ZnBeTe₂ (space group Cm)
functional: r2SCAN+rVV10
rms displacement at 298 K (Te, a): 0.092 Å
rms displacement at 298 K (Te, b): 0.095 Å
rms displacement at 298 K (Te, c): 0.093 Å